## Mn3Si (Fm-3m)
DFT (PBEsol) results
electron-phonon coupling strength in the minority spin channel: 0.057
minority-spin transport electron-phonon coupling constant: 0.06

## TiYGe (I4/mmm, #139)
DFT (PBEsol) results
electron-phonon coupling strength in the minority spin channel: 0.59
minority-spin transport electron-phonon coupling constant: 0.68

## CsCl-type CdGd (Pm$\bar{3}$m, #221)
DFT (PBEsol) results
electron-phonon coupling strength in the minority spin channel: 0.28
minority-spin transport electron-phonon coupling constant: 0.36

## PtFe$_{7}$ (Im$\bar{3}$m, #229)
DFT (PBEsol) results
electron-phonon coupling strength in the minority spin channel: 0.34
minority-spin transport electron-phonon coupling constant: 0.37